Within HSE06, the (11-1) surface of Cu2Ga2SeS3 in C2 (ending in CuGaSeS over GaS2, from the bulk band edges) is found to have an E_vac − E_CBM of 3.99 eV.

a (1 0 0)-oriented Ba4SrSn5O15 surface in P4/mmm (Ba4SrO5 termination above Sn5O10, from the bulk band edges) was studied in r²SCAN, where its valence band maximum below the vacuum level equals 4.10 eV.

Sc on Ga's site next to interstitial N in wurtzite GaN in P63mc was studied in r²SCAN, where its (2+/+) thermodynamic transition level above the valence band edge equals -0.05 eV, its (+/0) thermodynamic transition level above the valence band edge equals 0.87 eV and its (0/-) thermodynamic transition level above the valence band edge equals 1.84 eV.

A neutral missing Ta atom (v_Ta) in Ti3TaN4 in Pm-3m (Ta-rich growth conditions) was studied in r²SCAN, where its formation energy before geometry optimization equals 2.02 eV and its ΔM_net equals 0.0 μB.

A vanadium-on-Zn substitution in ordered Cd0.75Zn0.25Te in P-43m was studied in HSE06, where its (+/0) thermodynamic transition level above the valence band edge equals 0.63 eV and its (+/0) thermodynamic transition level below the conduction band edge equals 1.08 eV.

Within r²SCAN, N on O's site next to a vacancy of Zn in InGaZnO4 in P2/m (an ordered alloy) (remark: the host may rearrange around N_O–v_Zn(+5); N_O–v_Zn(+5) may not be converged; N_O–v_Zn can rearrange into a lower defect; N_O(+4) may not be converged; the host may rearrange around v_Zn(+1); a lower state of v_Zn(+1) may be missing) is found to have a binding energy for (N_O–v_Zn)⁵⁺ formed from N_O⁴⁺ + v_Zn⁺ (positive means attraction) of 3.61 eV.

Within r2SCAN+rVV10 with HSE06 band edges, a N-on-S substitution (N_S) in antimony thiophosphate in P-1 (2i site at (0.45, 0.08, 0.7), under the growth conditions most favorable for the defect) (remark: further charges may be stable) is found to have an E_form at the VBM (q = +1) of 2.79 eV, an E_form at the VBM (q = 0) of 2.38 eV and an E_form at the VBM (q = -1) of 2.99 eV.

a (1 0 0)-oriented β-NaFeO2-type magnesium silicon nitride surface (N termination above MgSi, N and N, from the bulk band edges) was studied in r²SCAN, where its valence band maximum below the vacuum level equals 5.68 eV.

a (1 0 0)-oriented CuAuF4 surface in P-1 (a half layer of Cu termination above F) was studied in r²SCAN, where its local magnetic moment of the topmost Cu atoms equals 0.65 μB and its local magnetic moment of the topmost Au atoms equals 0.51 μB.

Within r2SCAN+rVV10, a (1 0 0)-oriented BaGa2Sb2 surface in Pnma (Ga termination above Ba, from the bulk band edges) is found to have a valence band maximum below the vacuum level of 3.54 eV.

Within r²SCAN, a neutral missing Na atom (v_Na) in sodium monouranate in Pbam (Na-rich growth conditions) is found to have a formation energy before geometry optimization of 4.88 eV.

A La-on-Sr substitution (La_Sr) in Sr2TbAlSe5 in Cmc21 (Wyckoff site 4a, (x, y, z) = (0, 0.12, 0), atomic chemical potentials minimizing the defect formation energy) was studied in r2SCAN+rVV10 with HSE06 band edges (remark: further charges may be stable), where its E_form at the VBM (q = +1) equals -1.73 eV and its E_form at the VBM (q = 0) equals 0.70 eV.

K diffusing interstitially in monoclinic hafnium dioxide (1+ charge state) was studied in RPA+ on r2SCAN's orbitals (remark: this method missed its lab check), where its migration energy barrier in the [0 1 0] direction equals 2.37 eV.

BiBrCl2 in Cm was studied in HSE06, where its calculated monolayer band gap equals 4.11 eV.

Within r²SCAN, a (10-10)-oriented Ba3CaRu2O9 surface in P63/mmc (a half layer of Ba2Ca2 termination above O, from the bulk band edges) is found to have a valence band maximum below the vacuum level of 3.08 eV.

Within r2SCAN+rVV10 with HSE06 band edges, a Cl-on-O substitution (Cl_O) in PdSe2O5 in C2/c (8f position, fractional coordinates 0.13, 0.23, 0.13, with the compound's decomposition products as reservoirs) is found to have an E_form at the VBM (q = +1) of 0.49 eV, an E_form at the VBM (q = 0) of 2.25 eV and an E_form at the VBM (q = -1) of 4.53 eV.